Calculated properties

Compound & Symmetry & System & Method & Remark & Surface energy [J/m2] & measured \\
\hline
rhombohedral Al2O3 & R3m & (11-20)-oriented surface, 6.0 Å film & r²SCAN & - & 1.3 & Al2O3 (phase not stated): mean surface energy = 0.905 J/m² (polycrystal) \\
tetragonal WAlBi & I4mm & (100)-oriented surface, 7.0 Å film & PBE & doubtful: the cells may differ in a second way, such as a distortion that only some of them made, so their differences needn't come from the stated change & 0.5 & - \\